DFT results

## intermetallic Ni5Al, (010) thin film, approx. thickness: 11 Å, orientation: {110} (parent cubic basis), substitution: Cu for outermost Ni
r²SCAN results
remark: doubtful
work function φ: 4.46 eV